Computed values

With r2SCAN on r2SCAN+rVV10 geometries, we obtain for a Pca2_1 Hf$_{0.5}$Zr$_{0.5}$O$_2$ (001) slab in vacuum (6 cation layers) (polar axis ∥ c, Hf–Zr alternating planes, 1×2 cell, 2(OH⁻ on +P face + H⁺ on −P face), 2 Nd on Hf and 1 V_O per 53 Å² cell, dopants at the −P surface, in its outermost cation layer) (remark: not checked against measurements; sensitive to the arrangement of H) a doping-induced change in the vacuum level difference (positive polar surface minus negative polar surface) of 0.39 eV.
With LDA on r2SCAN+rVV10 geometries, we obtain for a Pca2_1 ZrO$_2$ (001) slab in vacuum (6 cation layers) (1×2 slab, polar c axis, OH⁻ and H⁺ adsorbed on the positive and negative faces respectively (2 each), 2 Gd-for-Zr substitution and 1 O vacancy, counts per 53 Å² cell, dopants mid-slab) (remark: not checked against measurements; the doped film is only metastable; includes a rearrangement of a face; sensitive to the arrangement of H; its sign can depend on which middle layer the dopants took) a doping-induced change in the vacuum level difference (positive polar surface minus negative polar surface) of -1.34 eV.
With LDA on r2SCAN+rVV10 geometries, we obtain for an unsupported w-AlN(0001) film (P6_3mc, 7 cation layers) (2×2 cell, 3 pairs of OH⁻ (+ face) and H⁺ (− face), 1 Al → Ga per 33 Å² cell, dopants in the outermost cation plane at the + face) (remark: not checked against measurements; sensitive to the arrangement of H) a doping-induced change in the vacuum level difference (positive polar surface minus negative polar surface) of 0.02 eV.
With LDA on r2SCAN+rVV10 geometries, we obtain for a Pca2_1 HfO$_2$ (010) slab in vacuum (6 cation layers) (Ps ∥ c, 2×1 supercell, clean faces, 1 Si-for-Hf substitution(s) per 53 Å², located in the middle layers) (remark: not checked against measurements; its sign can depend on which middle layer the dopants took) a ΔE$_{vac}$(doped) − ΔE$_{vac}$(undoped), both taken as the originally higher-E$_{vac}$ face minus the originally lower one of 0.05 eV.
Calculations on a slab model of the monoclinic Hf$_{0.5}$Zr$_{0.5}$O$_2$ (001) surface (P21/c, free-standing, 6 cation layers) (Hf/Zr alternating planes, 2×1 cell, bare surfaces, 1 Mg_Hf and 1 V_O per 53 Å² cell, dopants in the central layers) with LDA on r2SCAN+rVV10 geometries (remark: not checked against measurements; its sign can depend on which middle layer the dopants took) yield a ΔE$_{vac}$(doped) − ΔE$_{vac}$(undoped), both taken as the originally higher-E$_{vac}$ face minus the originally lower one of 0.27 eV.
Calculations on a vacuum-separated HfO$_2$ (101) slab containing 6 cation planes and constructed from the tetragonal structure (space group P42/nmc) (indexed on a 3.6 × 3.6 × 5.2 Å cell, with 2 H2O taken up on each face, doped with 1 La for Hf and 1 interstitial H per 45 Å² cell, dopants in the middle layers) with PBEsol on r2SCAN+rVV10 geometries (remark: not checked against measurements; sensitive to the arrangement of H; its sign can depend on which middle layer the dopants took) yield a ΔE$_{vac}$(doped) − ΔE$_{vac}$(undoped), both taken as the originally higher-E$_{vac}$ face minus the originally lower one of 0.71 eV.
With r2SCAN+rVV10, we obtain for a Pca2_1 HfO$_2$ (111) slab in vacuum (6 cation layers) (polar axis c, with 1 × (OH⁻ added on the positive face and H⁺ added on the negative face), doped with 2 N for O and 1 O vacancy per 45 Å² cell, dopants in the middle layers) (remark: not checked against measurements; the doped film is only metastable; sensitive to the arrangement of H; its sign can depend on which middle layer the dopants took) a doping-induced change in the vacuum level difference (positive polar surface minus negative polar surface) of 0.11 eV.
Calculations on a Pca2_1 ZrO$_2$ (001) slab in vacuum (6 cation layers) (polar c axis, 1×2 cell, 2 OH⁻ on the P+ face, 2 H⁺ on the P− face and 1 Ce_Zr per 53 Å², Ce in the P− surface cation layer) with LDA on r2SCAN+rVV10 geometries (remark: not checked against measurements; sensitive to the arrangement of H) yield a doping-induced change in the vacuum level difference (positive polar surface minus negative polar surface) of -0.57 eV.